DFT results

Al substituting for In in Ti4AuInC2 (space group P-6m2) (1 in 4) was studied in PET-OMAD-S (machine-learned potential), where its substitution energy equals 0.01 eV. Within DFT (r2SCAN), a chromium-for-molybdenum substitution (site 1 of 2) in tetragonal Nb<sub>4</sub>WMo<sub>3</sub> (space group P4/mmm, #123) (site fraction 1/12) is found to have a substitution energy of 0.81 eV. A cadmium-for-aluminum substitution (site 4 of 4) in orthorhombic Pt<sub>2</sub>AgCuAl<sub>4</sub> (space group Pmm2, #25) (site fraction 1/16) was studied in DFT-PBEsol, where its substitution energy equals 0.65 eV. Within MACE-MPA-0 (machine-learned potential), a lutetium-for-yttrium substitution in cubic LaYOs<sub>4</sub> (space group F-43m, #216) (site fraction 1/4) is found to have a substitution energy of -0.06 eV. A silicon-for-indium substitution (site 1 of 2) in orthorhombic InAlN<sub>2</sub> (space group Pmm2, #25) (site fraction 1/12) was studied in hybrid DFT (HSE06) (remark: doubtful: it includes the strain energy of another functional's geometry), where its substitution energy equals -2.01 eV. A copper-for-nickel substitution (site 2 of 4) in monoclinic Sc<sub>3</sub>Ni<sub>7</sub>P<sub>4</sub> (space group C2/m, #12) (site fraction 1/14) was studied in r2SCAN+rVV10 (remark: doubtful: it includes the strain energy of another functional's geometry), where its substitution energy equals 0.51 eV. A rhenium-for-hafnium substitution in rock-salt hafnium carbide (space group Fm-3m, #225) (site fraction 1/16) was studied in r2SCAN+SOC, where its substitution energy equals 3.59 eV. Within MACE-MPA-0+D3(BJ) (machine-learned potential), Te substituting for Br in HfCl2Br2 (space group P2/c) (1 in 12) is found to have a substitution energy of 2.64 eV. A carbon-for-nitrogen substitution (site 3 of 4) in triclinic Hf<sub>7</sub>ZrN<sub>8</sub> (space group P-1, #2) (site fraction 1/16) was studied in DFT-PBEsol, where its substitution energy equals 1.38 eV. An arsenic-for-mercury substitution in cinnabar-type mercuric oxide (site fraction 1/12) was studied in vdW-DF-cx (remark: doubtful: it includes the strain energy of another functional's geometry), where its substitution energy equals -0.15 eV. Within hybrid DFT (HSE06), a magnesium-for-copper substitution in monoclinic Cu<sub>2</sub>SnTe<sub>3</sub> (space group Cm, #8) (site fraction 1/10) (remark: doubtful: it includes the strain energy of another functional's geometry) is found to have a substitution energy of -0.82 eV. Pb substituting for Ag in AgGaTe2 (space group P-4m2) (1 in 8) was studied in DFT (LDA) (remark: doubtful: it includes the strain energy of another functional's geometry), where its substitution energy equals 0.95 eV. Within DFT-PBEsol, Ni substituting for Cu in La8CoCu2 (space group C2/m) (1 in 6) is found to have a substitution energy of -0.45 eV. Cd substituting for Zn in Mg3Zn2 (space group C2/m) (1 in 12) was studied in DFT (r2SCAN), where its substitution energy equals 0.11 eV. Within SevenNet-l3i5 (machine-learned potential), an oxygen-for-fluorine substitution (6-fold site) in tetragonal potassium tetrafluorozincate (space group I4/mmm, #139) (site fraction 1/20) is found to have a substitution energy of 3.87 eV. A lithium-for-palladium substitution in tetragonal TaPd (space group P4/nmm, #129) (site fraction 1/16) was studied in PET-OMAD-S (machine-learned potential), where its substitution energy equals 1.16 eV. A gallium-for-germanium substitution (site 1 of 2) in trigonal Ge<sub>3</sub>Si<sub>3</sub>N<sub>8</sub> (space group P3, #143) (site fraction 1/6) was studied in DFT-PBEsol, where its substitution energy equals 1.25 eV. Cd substituting for Sb (site 2 of 3) in Ba2Rh3PdSb4 (space group C222) (1 in 12) was studied in DFT (r2SCAN), where its substitution energy equals 0.96 eV. Within PET-MAD-S 1.6 (machine-learned potential), Pb substituting for Ag (site 3 of 3) in Ca2Ag4ZnAl3 (space group P-4m2) (1 in 16) is found to have a substitution energy of 0.09 eV. A chlorine-for-boron substitution in AlB2-type yttrium diboride (site fraction 1/16) was studied in SCAN (remark: doubtful: it includes the strain energy of another functional's geometry), where its substitution energy equals 0.63 eV. Within DFT-PBEsol, a niobium-for-nickel substitution in Cu3Au-type MnNi<sub>3</sub> (site fraction 1/24) is found to have a substitution energy of 0.05 eV. Within DFT-PBEsol, a boron-for-carbon substitution (site 1 of 3) in orthorhombic SnSi<sub>5</sub>C<sub>3</sub>Ge<sub>3</sub> (space group Pmm2, #25) (site fraction 1/12) is found to have a substitution energy of -0.95 eV. An aluminum-for-cobalt substitution in cubic ZrTaCo<sub>4</sub> (space group F-43m, #216) (site fraction 1/16) was studied in MACE-MPA-0 (machine-learned potential), where its substitution energy equals -0.67 eV. A sulfur-for-oxygen substitution (3-fold site) in M-type lutetium tantalate (site fraction 1/16) was studied in DFT (r2SCAN), where its substitution energy equals 4.50 eV. Cu substituting for Zn in MgCd2Zn2O5 (space group I-4m2) (1 in 10) was studied in MACE-MPA-0 (machine-learned potential), where its substitution energy equals 2.29 eV. Within r2SCAN+D3(BJ), a chlorine-for-tellurium substitution (site 1 of 2) in triclinic Sn<sub>2</sub>S<sub>3</sub>Te (space group P1, #1) (site fraction 1/4) is found to have a substitution energy of -1.42 eV. A Sn atom occupying a Sc lattice site (Sn<sub>Sc</sub>) in LaScSe<sub>4</sub>Tl<sub>2</sub> (space group P2/m, monoclinic) (1 in 4) was studied in DFT-PBEsol, where its substitution energy equals 3.46 eV. Within hybrid DFT (HSE06), a nitrogen-for-sulfur substitution (site 3 of 4) in triclinic LiMoS<sub>2</sub> (space group P-1, #2) (site fraction 1/24) is found to have a substitution energy of 2.16 eV. Within hybrid DFT (HSE06), a gallium-for-boron substitution in hexagonal CaPdNi<sub>3</sub>B (space group P6/mmm, #191) (site fraction 1/6) is found to have a substitution energy of 1.46 eV. Si substituting for Pt in NiAs-type PtSn (space group P63/mmc) (1 in 16) was studied in r2SCAN+SOC (remark: doubtful), where its substitution energy equals 2.15 eV. Sn substituting for Hf in 1T-HfTe2 (space group P-3m1) (1 in 9) was studied in HSE06+D3(BJ), where its substitution energy equals 3.06 eV. Zn substituting for Pt in YPtPdIn (space group F-43m) (1 in 8) was studied in TM (remark: doubtful: it includes the strain energy of another functional's geometry), where its substitution energy equals 1.17 eV.